{"compound": "rhombohedral InN2Sc", "space_group": "R-3m", "system": "V_Sc⁰, 28-atom cell, from the pure elements", "method": "PBEsol", "defect formation energy [eV]": 8.97}